Simulation summary

Compound & Symmetry & Case & Theory & Remark & Result \\
\hline
non-crystalline In–Ga–Zn oxide with [In]:[Ga]:[Zn] = 3:2:1 & - & In atom (bonded to 4 O; to 5 O without the defect; 2.33 Å from the defect) at an O vacancy (charge 0; the missing O was bonded to 2 In and 1 Zn; nearest metals In at 1.6 Å, In at 2.3 Å, Ga at 2.8 Å, Zn at 2.9 Å and Ga at 3.4 Å) & HSE06 on r2SCAN geometries & such values missed their lab check, which had only other elements; a learned potential made the glass & ¹¹⁵In C_Q -233 MHz \\
H⁻ formation from gaseous CH$_{2}$FCF$_{3}$ by electron-induced ion-pair dissociation, leaving CF$_{3}$CHF⁺ & - & parent molecule: 1,1,1,2-tetrafluoroethane & B2GP-PLYP-D3(BJ)//ωB97X-D3(BJ) & not checked against measurements & reaction threshold energy from thermochemistry at 0 K 13.38 eV \\
third transition state in the aqueous oxidation of the Ga-P bond of Ga(OH)2(H2O)-PH2 (a cluster model of GaP) by H2O2 with H3O⁺ & - & 3 further explicit waters, etchant at 1 mol/L, its parts already together, multistep oxidation; at this point: Ga-O forms & B3LYP-D4/C-PCM & - & internuclear distance of the scissile Ga–P bond to the leaving group 2.354 angstrom; imag. freq. (abs. value) 50 cm^-1; length of the forming Ga–O bond 2.731 angstrom; entering group–reaction centre–leaving group angle 74 ° \\
α-quartz silica & No. 154 & Cu$_{\mathrm{i}}$-Al$_{\mathrm{Si}}$ associate, charge 0, C1 symmetry, local vibrational mode: the only one, mostly of atoms other than the defect's Al, in a phonon gap & r2SCAN & its lab check passed, but had no case like this & ¹⁶O → ¹⁸O isotope shift of the harmonic frequency for an O atom 1.78 Å from the defect Al atom -32.3 cm^-1 \\
entrance-channel complex of the protolysis RhCl(CO)2(g) + (CH3)2NNH2(g) → Rh(CH3N(CH3)NH)(CO)2(g) + HCl(g) & - & singlet & PBE0-D3(BJ)//ωB97X-D3(BJ) & not checked against measurements & enthalpy relative to the separated reactants at 298 K -155.4 kJ mol⁻¹ \\
step H$_{2}$* + Br* → HBr* + H* on Mo(110) with a preadsorbed Br coverage of 3.6 nm⁻² & - & 1.12 nm² cell & harmonic transition-state theory on RPBE//rev-vdW-DF2 & no saddle was found on the path & log10(k$_{f}$/s⁻¹) at 200 °C, per site at unit coverages -5.8; log10(k$_{f}$/s⁻¹) at 300 °C, per site at unit coverages -2.4; log10(k$_{f}$/s⁻¹) at 400 °C, per site at unit coverages 0.0; log10 k$_{b}$ (s⁻¹ per site, unit coverages) at 300 °C 8.7 \\
gas-phase cleavage of the parent ion GaOCl⁺ into the fragment ion GaO⁺ and atomic Cl & - & - & ωB97M-V//ωB97X-D3(BJ) & not checked against measurements; unsure, as CCSD(T) disagrees & D(0 K) 3.42 eV \\
the gas-phase dissociative ionization e⁻ + ZrFCl3 → ZrCl3 + F⁺ + 2 e⁻ & - & - & CCSD(T)//ωB97X-D3(BJ) & not checked against measurements & reaction threshold energy from thermochemistry at 0 K 23.85 eV \\
amorphous In-Ga-Zn oxide (In:Ga:Zn = 4:1:1) & - & O atom (bonded to 2 In, 1 Ga and 1 Zn; 3.37 Å from the defect) at interstitial H (charge -1; as a hydroxyl; nearest metals In at 2.4 Å, Zn at 2.6 Å, In at 2.8 Å, In at 2.8 Å and In at 3.1 Å) & r2SCAN & such values missed their lab check; a learned potential made the glass; metals trap two of the electrons, and in HSE06 such forms are almost never as stable as charge +1; includes a lasting rearrangement of the glass & ¹⁷O quadrupole coupling constant (C_Q) 2.80 MHz; quadrupole asymmetry parameter η 0.62 \\
the gas-phase dissociative ionization e⁻ + SnHF2 → SnF2 + H⁺ + 2 e⁻ & - & - & B2GP-PLYP-D3(BJ)//ωB97X-D3(BJ) & not checked against measurements & reaction threshold energy from thermochemistry at 0 K 14.26 eV \\
gaseous MoCpMe2 & - & name: (cyclopentadienyl)dimethylmolybdenum & ωB97M-V without VV10//ωB97X-D3(BJ) & not checked against measurements; a ground state's spin is unsure & average static electronic dipole polarizability 18.2 Å3 \\
free-standing α-Al$_{2}$O$_{3}$ in the corundum structure (R-3c, (10-10) slab, thickness = 12 cation layers) & - & indexed on a 4.8 × 4.8 × 13.0 Å cell, with 6 H2O taken up on each face per 62 Å² cell & r2SCAN+rVV10 & not checked against measurements & total energy referenced to the bulk alpha phase (corundum structure, R-3c) and isolated H$_{2}$O molecules (T = 0 K) -52.0 meV per cation \\
diamond cubic Si & Fd-3m & Mg on Si's site, charge -2, no free-carrier scattering, 1e20 defects/cm³ & PBEsol (partly with r2SCAN force constants) + T-matrix and Boltzmann transport & the same calculation in r2SCAN missed its lab check on dopants that give free carriers & avg. phonon-defect relaxation rate 1/τ$_{def}$ (f = 1 THz) 0.32 ns⁻¹; avg. phonon-defect relaxation rate 1/τ$_{def}$ (f = 1.5 THz) 1.9 ns⁻¹; avg. phonon-defect relaxation rate 1/τ$_{def}$ (f = 2 THz) 10 ns⁻¹; avg. phonon-defect relaxation rate 1/τ$_{def}$ (f = 3 THz) 210 ns⁻¹; avg. phonon-defect relaxation rate 1/τ$_{def}$ (f = 4 THz) 150 ns⁻¹; avg. phonon-defect relaxation rate 1/τ$_{def}$ (f = 6 THz) 100 ns⁻¹ \\
α-quartz GeO2 & P3121 & Sn on Ge's site & DD-RSH-CAM & the host's gap may be too wide & (+/0) level relative to the valence band maximum 2.12 eV; donor ionization energy (+/0) 6.54 eV \\
gaseous Sr(C5Me5) & - & name: (pentamethylcyclopentadienyl)strontium & B2GP-PLYP-D3(BJ)//ωB97X-D3(BJ) & not checked against measurements & vertical ionisation energy (VIE) 4.74 eV; adiabatic ionization energy 4.67 eV; vertical electron affinity 0.67 eV; adiabatic electron affinity 0.75 eV; negative-ion vertical detachment energy 0.78 eV \\
the aqueous cleavage of the Si-H bond of Si(SiH3)3-H (a cluster model of silicon) by water & - & 3 further explicit waters, in pure water, associative path & r2SCAN-D4/SMD//B3LYP-D4 & this method missed its lab check; the change with temperature is unreliable & log10 of the Eyring rate constant per bond (s⁻¹) in pure water at 80 °C -6.8; log10 of the Eyring rate constant per bond (s⁻¹) in pure water at 160 °C -4.7 \\